Calculated properties

r2SCAN run on orthorhombic Sn2Ge3C (100) surface in Imm2, t_film = 9.7 Å finished: mean distance to the nearest neighbour = 2.193 Å, distance between the film's outermost nuclei = 8.827 Å, shortest distance between two atoms = 1.871 Å
r2SCAN run on Mg4Pt2GaSi in P-6m2, (11-20) surface, 10.8 Å film finished: mean distance to the nearest neighbour = 2.607 Å, distance between the film's outermost nuclei = 9.030 Å, shortest distance between two atoms = 2.329 Å
PBEsol run on Ni5GeAs2, (001) slab, ~11 Å thick, indexed on the ordered crystal's axes, outermost As replaced by P finished: mean distance to the nearest neighbour = 2.298 Å, height between the outermost atoms = 9.848 Å, distance from a replaced site to the nearest atom of the rest of the film = 2.169 Å
r2SCAN run on orthorhombic Ti2ZnO (001) surface in Cmcm, t_film = 10.3 Å finished: mean distance to the nearest neighbour = 2.169 Å, distance between the film's outermost nuclei = 8.773 Å, shortest distance between two atoms = 1.986 Å
r2SCAN run on tetragonal ordered NbW0.5Mo0.5 (110) surface in P4/mmm, t_film = 6.8 Å finished: mean distance to the nearest neighbour = 2.754 Å, distance between the film's outermost nuclei = 4.513 Å, shortest distance between two atoms = 2.729 Å
r2SCAN run on MgHf2Ir3 in P4/mmm, (110) surface, 4.4 Å film finished: mean distance to the nearest neighbour = 2.653 Å, distance between the film's outermost nuclei = 2.361 Å, shortest distance between two atoms = 2.601 Å
PBEsol run on monoclinic PtPdTeSe3 (010) surface in Pc, t_film = 6.0 Å finished: mean distance to the nearest neighbour = 2.466 Å, distance between the film's outermost nuclei = 5.563 Å, shortest distance between two atoms = 2.423 Å
r2SCAN run on Rb2Co2NiS4 in Fmmm, (110) surface, 9.8 Å film finished: mean distance to the nearest neighbour = 2.414 Å, distance between the film's outermost nuclei = 8.322 Å, shortest distance between two atoms = 2.117 Å
r2SCAN run on LaO2 in P-1, (010) surface, 12.7 Å film finished: mean distance to the nearest neighbour = 2.058 Å, distance between the film's outermost nuclei = 11.31 Å, shortest distance between two atoms = 1.405 Å
r2SCAN run on Pd2AuSn4 in R-3m, (10-11) surface, 11.2 Å film finished: mean distance to the nearest neighbour = 2.724 Å, distance between the film's outermost nuclei = 9.620 Å, shortest distance between two atoms = 2.671 Å
r2SCAN run on Y6PdBi2 in P-62m, (10-10) surface, 21.7 Å film finished: mean distance to the nearest neighbour = 3.074 Å, distance between the film's outermost nuclei = 20.09 Å, shortest distance between two atoms = 2.826 Å
r2SCAN+D3(BJ) run on PtNb2S6 in C2/m, sheet, 2 layers finished: mean distance to the nearest neighbour = 2.397 Å, height between the outermost atoms = 9.498 Å, mean spacing of the layers = 5.868 Å
r2SCAN run on monoclinic NiWO4 (001) surface in P21/c, t_film = 10.0 Å finished: mean distance to the nearest neighbour = 1.852 Å, distance between the film's outermost nuclei = 9.322 Å, shortest distance between two atoms = 1.777 Å
HSE06 run on cubic PbF3 (001) surface in Fm-3m, t_film = 9.0 Å finished: mean distance to the nearest neighbour = 2.086 Å, distance between the film's outermost nuclei = 8.311 Å, shortest distance between two atoms = 1.991 Å
r2SCAN run on hexagonal Mg3Hf3Zr (0001) surface in P63/m, t_film = 7.4 Å finished: mean distance to the nearest neighbour = 3.041 Å, distance between the film's outermost nuclei = 5.195 Å, shortest distance between two atoms = 2.940 Å
r2SCAN run on tetragonal SrRuPF (100) surface in P4/nmm, t_film = 14.0 Å finished: mean distance to the nearest neighbour = 2.360 Å, distance between the film's outermost nuclei = 12.27 Å, shortest distance between two atoms = 2.251 Å
PBEsol run on RhPd4Ni4, (100) slab, ~8 Å thick, indexed on the ordered crystal's axes, outermost Ni replaced by Pt finished: mean distance to the nearest neighbour = 2.584 Å, height between the outermost atoms = 6.827 Å, distance from a replaced site to the nearest atom of the rest of the film = 2.583 Å
HSE06 run on ZnAlNO in Pca21, (100) surface, 5.5 Å film finished: mean distance to the nearest neighbour = 1.783 Å, distance between the film's outermost nuclei = 3.977 Å, shortest distance between two atoms = 1.719 Å
r2SCAN run on tetragonal Rh5Pt (110) surface in P4/mmm, t_film = 3.8 Å finished: mean distance to the nearest neighbour = 2.580 Å, distance between the film's outermost nuclei = 1.888 Å, shortest distance between two atoms = 2.555 Å
HSE06 run on tetragonal LaSbO4 (001) surface in I41/a, t_film = 8.7 Å finished: mean distance to the nearest neighbour = 1.978 Å, distance between the film's outermost nuclei = 7.712 Å, shortest distance between two atoms = 1.875 Å
r2SCAN run on Ti2VSi2Ge in Cmmm, (010) surface, 4.3 Å film finished: mean distance to the nearest neighbour = 2.558 Å, distance between the film's outermost nuclei = 2.166 Å, shortest distance between two atoms = 2.524 Å
r2SCAN run on monoclinic Au2Cu8Si (100) surface in C2/m, t_film = 12.7 Å finished: mean distance to the nearest neighbour = 2.478 Å, distance between the film's outermost nuclei = 11.88 Å, shortest distance between two atoms = 2.386 Å
r2SCAN run on cubic PdNiSb (110) surface in F-43m, t_film = 4.1 Å finished: mean distance to the nearest neighbour = 2.486 Å, distance between the film's outermost nuclei = 2.072 Å, shortest distance between two atoms = 2.477 Å
r2SCAN run on monoclinic TaNbMoP3 (010) surface in Cm, t_film = 6.5 Å finished: mean distance to the nearest neighbour = 2.433 Å, distance between the film's outermost nuclei = 5.162 Å, shortest distance between two atoms = 2.364 Å